{"formula": "ZrSe5", "sg": "Cmcm", "case": "sheet, 2 layers", "xc": "r2SCAN+D3(BJ)", "average nearest-neighbor distance [Å]": 2.545, "thickness t measured between outermost atomic centres [Å]": 12.20, "mean interlayer distance [Å]": 6.905}
{"formula": "CoPt2Ni3(010) surface", "sg": "#8", "case": "3.9 Å thick", "xc": "r²SCAN", "average nearest-neighbor distance [Å]": 2.432, "slab thickness d between the centres of the outermost atoms [Å]": 2.733, "min. internuclear distance [Å]": 2.314}
{"formula": "Sn2Ge3SeTe4(11-20) surface", "sg": "#160", "case": "6.5 Å thick", "xc": "HSE", "remark": "doubtful: the cell's symmetry or starting geometry may have kept it from a lower structure", "average nearest-neighbor distance [Å]": 2.693, "slab thickness d between the centres of the outermost atoms [Å]": 4.209, "min. internuclear distance [Å]": 2.525}
{"formula": "Y3PtZn2(11-20) surface", "sg": "#164", "case": "9.8 Å thick", "xc": "r²SCAN", "average nearest-neighbor distance [Å]": 2.895, "slab thickness d between the centres of the outermost atoms [Å]": 7.697, "min. internuclear distance [Å]": 2.773}
{"formula": "AlB2-type ScZn2(11-20) surface", "case": "10.7 Å thick", "xc": "r²SCAN", "average nearest-neighbor distance [Å]": 2.628, "slab thickness d between the centres of the outermost atoms [Å]": 8.691, "min. internuclear distance [Å]": 2.446}
{"formula": "MoPd2(100) surface", "sg": "#63", "case": "12.3 Å thick", "xc": "r²SCAN", "average nearest-neighbor distance [Å]": 2.733, "slab thickness d between the centres of the outermost atoms [Å]": 11.01, "min. internuclear distance [Å]": 2.721}
{"formula": "RhPt3(110) surface", "sg": "#123", "case": "7.8 Å thick", "xc": "r²SCAN", "average nearest-neighbor distance [Å]": 2.692, "slab thickness d between the centres of the outermost atoms [Å]": 5.741, "min. internuclear distance [Å]": 2.665}
{"formula": "CdHgS2", "sg": "I-42d", "case": "(110) surface, 6.2 Å film", "xc": "HSE", "average nearest-neighbor distance [Å]": 2.470, "slab thickness d between the centres of the outermost atoms [Å]": 4.433, "min. internuclear distance [Å]": 2.433}
{"formula": "L12 TiAl3(111) surface", "sg": "#221", "case": "4.6 Å thick", "xc": "r²SCAN", "average nearest-neighbor distance [Å]": 2.723, "slab thickness d between the centres of the outermost atoms [Å]": 2.613, "min. internuclear distance [Å]": 2.710}
{"formula": "Ni5Al3(100) surface", "sg": "#55", "case": "4.9 Å thick", "xc": "r²SCAN", "average nearest-neighbor distance [Å]": 2.369, "slab thickness d between the centres of the outermost atoms [Å]": 4.082, "min. internuclear distance [Å]": 2.340}
{"formula": "K4ThO4(010) surface", "sg": "#12", "case": "7.5 Å thick", "xc": "HSE", "average nearest-neighbor distance [Å]": 2.371, "slab thickness d between the centres of the outermost atoms [Å]": 6.146, "min. internuclear distance [Å]": 2.160}
{"formula": "CaLa4N4", "sg": "I4/m", "case": "(101) surface, 8.9 Å film", "xc": "r²SCAN", "average nearest-neighbor distance [Å]": 2.348, "slab thickness d between the centres of the outermost atoms [Å]": 7.824, "min. internuclear distance [Å]": 2.295}
{"formula": "La2Pd6Al(10-10) surface", "sg": "#164", "case": "19.8 Å thick", "xc": "r²SCAN", "average nearest-neighbor distance [Å]": 2.582, "slab thickness d between the centres of the outermost atoms [Å]": 18.24, "min. internuclear distance [Å]": 2.431}
{"formula": "Cu2HgGeSe2Te2(110) surface", "sg": "#42", "case": "11.9 Å thick", "xc": "r²SCAN", "average nearest-neighbor distance [Å]": 2.455, "slab thickness d between the centres of the outermost atoms [Å]": 11.60, "min. internuclear distance [Å]": 2.333}
{"formula": "ScIn4N5(010) surface", "sg": "#8", "case": "5.3 Å thick", "xc": "HSE", "average nearest-neighbor distance [Å]": 2.058, "slab thickness d between the centres of the outermost atoms [Å]": 3.644, "min. internuclear distance [Å]": 1.981}
{"formula": "YIr2GaSi", "sg": "P4/nmm", "case": "(100) surface, 8.1 Å film", "xc": "r²SCAN", "average nearest-neighbor distance [Å]": 2.511, "slab thickness d between the centres of the outermost atoms [Å]": 6.354, "min. internuclear distance [Å]": 2.329}